Formula	System	Method	Remark	Result
SnO₂ with an amorphous structure	reaction Sn-O + H2 → Sn-H + H-O of one molecule with one Sn-O bond, in the absence of the molecule, at one typical unreacted 2.03 Å bond, where the Sn to be attacked has 6 O ligands and the leaving O binds 3 Sn at 107° and 127° to that bond	r²SCAN+rVV10	a learned potential made the glass	Bader charge on Sn at the site of attack 2.52 e; Bader charge on the leaving O atom -1.28 e
ZnSnO₃ with an amorphous structure	reaction Sn-O + NH3 → Sn-NH2 + H-O of one molecule with one Sn-O bond, one representative 2.04 Å bond, the attacked tin having 6 O neighbours and the leaving O having 2 Sn and 1 Zn neighbours at 127° and 128° from the bond, pre-reaction complex	r²SCAN+rVV10	a learned potential made the glass; other bonds change too	Bader charge on Sn at the site of attack 2.51 e; Bader charge on the leaving O atom -1.28 e; AIM charge on the nitrogen atom from the reactant molecule -1.28 e; Bader charge on the transferred H atom 0.43 e